Simulation summary

| Compound | Symmetry | Functional | Mean first-shell distance at the P site [Å] |
|---|---|---|---|
| monoclinic Bi2PS2 | C2/m, monoclinic | r²SCAN | 2.178 |
| monoclinic C4H3P3 | Pc, monoclinic | HSE06+D3 | 1.612 |